First-principles data

compound	space group	system	measured	method	remark	result
Pd13B2	P-1	C substituting for B, 1 in 4	-	r2SCAN+SOC	doubtful: it includes the strain energy of another functional's geometry	substitution energy E_sub 1.59 eV
HfCo2P2	No. 164	(11-20)-oriented surface, 12.7 Å thick	-	rMS-RPBEl	doubtful: it includes the strain energy of another functional's geometry	surface energy γ 1.94 J m⁻²
Cu2Al	No. 164	-	-	DFT (r2SCAN)	-	cell length a 4.115 Å; length of lattice vector c 5.044 Å; density ρ 6.916 g/cc; average nearest-neighbour interatomic distance 2.493 Å; shortest interatomic contact 2.479 Å
Co2Se3	-	(0001) film, about 10 Å thick, with Cr for the outermost Co	-	hybrid DFT (HSE06)	doubtful: the cells may differ in a second way, such as a distortion that only some of them made, so their differences needn't come from the stated change	E_vac − EF 5.89 eV
Li2Sn2Se3	No. 2	point defect Pd_Li, substitution level 1/10	-	OFR2	doubtful: it includes the strain energy of another functional's geometry	substitution energy E_sub 2.27 eV
SrMgZn2Ge2	-	(11-20)-oriented film, film thickness ~9 Å, plane indexed on the ordered lattice, In replacing the outermost Zn atoms	-	DFT (LDA)	-	E_vac − EF 3.93 eV
YScAsSe	No. 160	neutral point defect V_Se, 52 atoms per supercell, pure elements as reference	-	DFT (PBEsol)	-	formation energy E_f 4.41 eV
Li2TlBiCl6	No. 148	point defect Mg_Li, substitution level 1/6	-	DFT (PBEsol)	-	cell length a 6.727 Å; length of lattice vector c 22.48 Å; average distance from the impurity site to the 6 nearest atoms 2.516 Å; volume change per atom 2.877 %
TiPd3Zn2	No. 123	(101)-oriented surface, 11.0 Å thick	-	hybrid DFT (HSE06)	-	DOS within ~0.2 eV of EF 0.316 states/eV per atom; degree of spin polarisation around EF 22.93 %; largest atomic spin magnetic moment 1.036 μB
InGa3Al2N6	No. 25	point defect O_N (site 2 of 4), substitution level 1/12	-	DFT (r2SCAN)	-	cell length a 3.196 Å; unit-cell edge length b 9.771 Å; length of lattice vector c 4.523 Å; average distance from the impurity site to the 4 nearest atoms 2.042 Å; volume change per atom 0.979 %
Ba2NiGe	No. 160	(11-20)-oriented surface, 6.4 Å thick	-	mTASK	-	DOS within ~0.2 eV of EF 0.976 states/eV per atom
Sc3Rh2Al	No. 123	(110)-oriented surface, 4.6 Å thick	-	DFT (PBEsol)	doubtful	DOS within ~0.2 eV of EF 0.733 states/eV per atom
MoIr6Rh	No. 187	neutral point defect B_i, 24 atoms per supercell, pure elements as reference	-	DFT (r2SCAN)	-	formation energy E_f 1.50 eV
Ni8Zn3Hg3Ge2	No. 38	-	-	WC	-	DOS within ~0.4 eV of EF 0.584 states/eV per atom
NbPtCu4	No. 216	neutral point defect V_Cu, 24 atoms/cell	-	rev-vdW-DF2	doubtful: the average over energy may be far from the value at the Fermi level itself, and can even change the other way	DOS within ~0.4 eV of EF 0.473 states/eV per atom
Al2O3	No. 14	(001)-oriented surface, 7.5 Å thick	bulk Al2O3 (phase not stated): band gap 8.8 eV (approximate)	BLYP	-	calculated band gap 2.82 eV